Computed values

[optB86b-vdW] RuN2O2F4 (space group C2/m, monoclinic): magnetic moment per atom = 0.0 μB per atom
[r2SCAN] Lu3VO7 (space group C2/m, monoclinic): magnetic moment per atom = 0.0 μB per atom
[rev-vdW-DF2] IrS2 (space group P-3m1): magnetic moment per atom = 0.0 μB per atom
[r2SCAN] TiNiB (space group Cmcm): magnetic moment per atom = 0.0 μB per atom
[r2SCAN] Sc2HfC2O (space group P-3m1, trigonal): magnetic moment per atom = 0.0 μB per atom
[r2SCAN] HfZr2TiO8 (space group P-1, triclinic): magnetic moment per atom = 0.0 μB per atom
[r2SCAN+rVV10] Hg4BeTe5 (space group I-4, tetragonal): magnetic moment per atom = 0.0 μB per atom
[r2SCAN] Ag4Au2Bi (space group Cmcm, orthorhombic): magnetic moment per atom = 0.0 μB per atom
[LDA] ReO2 (space group Pbcn): magnetic moment per atom = 0.0 μB per atom
[r2SCAN+U] V2O5 (space group P4/n, tetragonal): magnetic moment per atom = 0.0 μB per atom
[r2SCAN+U] GaVO4 (space group P3121, trigonal): magnetic moment per atom = 0.0 μB per atom
[r2SCAN] Ag4Zn (space group P213, cubic): magnetic moment per atom = 0.0 μB per atom
[r2SCAN] Cu2ZnSiTeSe3 (space group Cm, monoclinic): magnetic moment per atom = 0.0 μB per atom
[r2SCAN+rVV10] delafossite AgScO2: magnetic moment per atom = 0.0 μB per atom
[r2SCAN] BaLaNbVO6 (space group I-4, tetragonal): magnetic moment per atom = 0.0 μB per atom
[r2SCAN] Y3CuP3 (space group P63/mmc, hexagonal): magnetic moment per atom = 0.0 μB per atom